Computed values

LaEuI4 (space group C2/c)
functional: r2SCAN+rVV10
electron effective mass m*: 1.10 mₑ

LiLaTe2 (space group Pmmn)
functional: r2SCAN+rVV10
electron effective mass m*: 0.49 mₑ

SrPaNbO6 (space group P-31c)
functional: r²SCAN
electron effective mass m*: 11.00 mₑ

Ra2LuAsO6 (space group Fm-3m)
functional: r²SCAN
electron effective mass m*: 0.36 mₑ

KTmSe2 (space group R-3m)
functional: r2SCAN+rVV10
electron effective mass m*: 0.50 mₑ

Ba2YNpS6 (space group P21/c)
functional: r2SCAN+rVV10
electron effective mass m*: 2.90 mₑ

Cs2K2BeAs2 (space group R-3m)
functional: r2SCAN+rVV10
electron effective mass m*: 0.36 mₑ

CsLa2CuSe4 (space group Cmcm)
functional: r2SCAN+rVV10
electron effective mass m*: 0.72 mₑ

BiPd2F11 (space group I4/mcm)
functional: r²SCAN
electron effective mass m*: 0.64 mₑ

C6H4N2O5 (space group P212121)
functional: r2SCAN+rVV10
electron effective mass m*: 5.40 mₑ

Tl2NpW3O12 (space group R-3m)
functional: r²SCAN
electron effective mass m*: 1.10 mₑ

FrBa2Cr2F11 (space group I4/mmm)
functional: r2SCAN+U
electron effective mass m*: 5.30 mₑ

AgAlSiS4 (space group I-4)
functional: r²SCAN
electron effective mass m*: 0.44 mₑ

CaFe2F10 (space group Pc)
functional: r2SCAN+U
electron effective mass m*: 28.00 mₑ

ZnPdBr6 (space group C2/m)
functional: r2SCAN+rVV10
electron effective mass m*: 0.38 mₑ

NaCuInCl6 (space group C2)
functional: r2SCAN+rVV10
electron effective mass m*: 16.00 mₑ

Rb2KCdF5 (space group Immm)
functional: r²SCAN
electron effective mass m*: 0.53 mₑ

K2HgSe2 (space group C2/m)
functional: r2SCAN+rVV10
electron effective mass m*: 0.39 mₑ

T-lanthanum cuprate (space group I4/mmm)
functional: r²SCAN
electron effective mass m*: 1.60 mₑ

Cs2CdO2 (space group C2/m)
functional: r2SCAN+rVV10
electron effective mass m*: 0.50 mₑ

Li3Ir2H9 (space group P63/mmc)
functional: r²SCAN
electron effective mass m*: 0.86 mₑ

SrBe3O4 (space group P-62c)
functional: r²SCAN
electron effective mass m*: 0.52 mₑ

Ba2Ca2Sb2S (space group I4/mmm)
functional: r2SCAN+rVV10
electron effective mass m*: 0.28 mₑ

PbZrCl6 (space group C2/m)
functional: r2SCAN+rVV10
electron effective mass m*: 2.20 mₑ